DFT results

Ge$_{2}$S$_{3}$Se in P-3m1 by rVV10 -> bulk modulus B 40 GPa
In$_{2}$Au in Fm-3m, +1.5% uniaxial deformation along [110] by DFT (r2SCAN) -> min. optical phonon freq. at Γ (imag. as negative) 111.2 1/cm
Ti4CuZn in P4/mmm by optB88-vdW (remark: doubtful: it includes the strain energy of another functional's geometry) -> ΔH$_{f}$ -0.14 eV per atom
Mo$_{2}$CaO$_{5}$ in P2$_{1}$/m, biaxial ε$_{∥}$ = -1.5%, (100) plane by r2SCAN+SOC -> density of states within about 0.4 eV of the Fermi energy 0.394 states/eV per atom
SrMgZn2HF7 in Amm2 by hybrid DFT (HSE06) -> ΔH$_{f}$ -2.74 eV per atom
Cu$_{2}$CaSiSe$_{4}$ in I-42m by hybrid DFT (HSE06) -> elastic stiffness c13 46.59 GPa, elastic stiffness c33 45.12 GPa, elastic stiffness c44 22.68 GPa, Poisson's ratio ν$_{H}$ in the Hill approximation 0.373, speed of sound (longitudinal, polycrystalline) 3.935 km/s, aggregate shear-wave velocity V$_{S}$ 1.773 km/s
K2TlVSe4 in I-42m, -1% uniaxial strain along [001] by PET-OMat-S+D3(BJ) (machine-learned potential) (remark: without LO-TO splitting) -> highest optical phonon frequency at Γ 371 1/cm
GaInB$_{2}$N$_{4}$ in Amm2 by DFT (r2SCAN) -> computed band gap 2.23 eV